rev-vdW-DF2 gives inward oxygen diffusion at PtSi(011) (Si-terminated) (in the b < a < c setting, the least strongly adsorbed atom of 5.1 O atoms/nm² (4 atoms/cell), the others still on the surface, from the most stable site in the top 2.37 Å to the most stable site 2.37 to 4.73 Å below the surface) (remark: not checked against measurements; the layer reconstructs the surface, and other reconstructions may be lower; a whole plane shifted sideways, so it may depend on the slab's size; metastable, as a structure with a displaced host atom lies over 1 eV lower) a pre-exponential factor at 300 °C of 5.8e+12 s⁻¹.
rev-vdW-DF2 predicts that oxygen ingress at the stepped (211) face of iridium (starting at the energetically preferred surface site and ending at the preferred site in the first 2.15 Å below the surface, 1.4 O atoms/nm²) (remark: this method missed its lab check; a lower route may have been missed; the saddle leads to a state with a displaced host atom) has a pre-exponential factor at 300 °C of 4.6e+12 s⁻¹.